GGA-PBEsol gives TiTaNbRu3 in Amm2 an electronic DOS in a window of about ±0.2 eV centered on the Fermi energy of 0.763 states/eV per atom.
r²SCAN gives orthorhombic ordered Sc<sub>0.5</sub>In<sub>0.5</sub>N in #31 an E<sub>form</sub> of -0.97 eV atom⁻¹.